First-principles data

Ag1 Hg3 Nb6 (#38) / DFT-PBEsol / longitudinal wave velocity of the polycrystalline aggregate 4.242 km s⁻¹ / speed of sound (shear waves, polycrystal) 2.062 km s⁻¹ / Debye temperature from elastic wave velocities 262.0 K
Mg6 Ni1 O8 (#225) / MACE-MPA-0+D3(BJ) (machine-learned potential) / longitudinal wave velocity of the polycrystalline aggregate 8.322 km s⁻¹ / speed of sound (shear waves, polycrystal) 4.850 km s⁻¹ / Debye temperature from elastic wave velocities 747.7 K
Al4 As1 In4 P6 Sb1 (#8) / PET-MAD-S 1.6 (machine-learned potential) / longitudinal wave velocity of the polycrystalline aggregate 5.198 km s⁻¹ / speed of sound (shear waves, polycrystal) 2.845 km s⁻¹ / Debye temperature from elastic wave velocities 326.1 K
In3Al2P4As (C2) / DFT-PBEsol / longitudinal wave velocity of the polycrystalline aggregate 5.360 km s⁻¹ / speed of sound (shear waves, polycrystal) 2.939 km s⁻¹ / Debye temperature from elastic wave velocities 339.5 K